Computed values

When ErPd₃S₄ (Pm3̄n, #223) is calculated with r²SCAN, the mean Bader effective charge Q_B of Er is 2.03 e, the mean Bader effective charge Q_B of Pd is 0.30 e and the mean Bader effective charge Q_B of S is -0.73 e.

When InPd₂Ta (P4/mmm, #123) is calculated with r²SCAN, the interband ε_2 at 0.5 eV is 62, the interband ε_2 at 0.75 eV is 41, the interband ε_2 at 1 eV is 19, the interband ε_2 at 1.25 eV is 15, the interband ε_2 at 1.5 eV is 14 and the interband ε_2 at 2 eV is 13.

We ran r2SCAN+rVV10 on C₁₀H₁₂Nd₂O₁₄ (P1̄, #2) and found that its electron occupation of the 2p subshell per oxygen atom is 4.7 and its O 2p-band center vs. VBM (occupied states) is -3.08 eV.

When O₇Ta₂Zn₂ (C2/c, #15) is calculated with r²SCAN, the absolute value of eQV_zz/h at the tantalum nucleus is 1224 MHz and the maximum tantalum nuclear quadrupole resonance (NQR) frequency is 260 MHz.